DFT results

Within HSE03, Mo2SSe2Te in P3m1 (P3m1 order with 4% unlike pairs) (remark: doubtful: it includes the strain energy of another functional's geometry) is found to have a total energy minus that of the P3m1 configuration in which 31% of pairs are unlike of -2.543 meV atom⁻¹.